First-principles data

compound, case, method, remark, result
β-Si₃N₄(0001) with 6.0 surface NH₂ and 6.0 surface NH species per square nanometre, "reaction N-H* + Ni(iPr-amd)2 → N-Ni(iPr-amd)* + HiPr-amd (first ligand exchange; iPr-amd = N,N'-diisopropylacetamidinato), 1.50 nm² surface cell", transition-state theory on r2SCAN+rVV10, this method missed its lab check on barriers; a higher saddle may lie on the way; a spin crossing wasn't calculated; the products lie above the transition state, log10(k/s⁻¹) from the adsorbed state at 100 °C 6.1; log10(k/s⁻¹) from the adsorbed state at 200 °C 7.6; log10(k/s⁻¹) from the adsorbed state at 300 °C 8.6; log10(k/s⁻¹) from the adsorbed state at 400 °C 9.3
α-cristobalite SiO2(101) with 4.9 single silanols per nm², "reaction O-H* + SiMe(OMe)3 + H2O → O-SiMe(OMe)2* + MeOH + H2O (first ligand exchange), 1.63 nm² cell", transition-state theory on r2SCAN+rVV10, this method missed its lab check on barriers, log10(k/s⁻¹) from the adsorbed state at 100 °C -4.5; log10(k/s⁻¹) from the adsorbed state at 200 °C -1.3; log10(k/s⁻¹) from the adsorbed state at 300 °C 0.8; log10(k/s⁻¹) from the adsorbed state at 400 °C 2.3
Si(001)-(2×1) with no spectator adsorbates around the reaction site, "reaction SiHCl2* → SiHCl* + Cl* (decomposition of an adsorbed fragment; the group's Cl moves to a surface Si atom that is three or more bonds from its site, and its Si atom bonds to a surface Si atom that is two bonds from its site) at the two atoms of one dimer (Si-SiHCl2 and Si-H), 2.36 nm² surface cell", transition-state theory on HSE06-D3(BJ)//r2SCAN+rVV10, "r2SCAN+rVV10 missed its lab check on barriers; a state with two lone dangling bonds may have a lower, spin-polarized form; the reference surface relaxed to a lower form", log10[k(400 °C)/s⁻¹] 7.8; log10[k(600 °C)/s⁻¹] 8.8; log10[k(800 °C)/s⁻¹] 9.5; log10[k(1000 °C)/s⁻¹] 9.9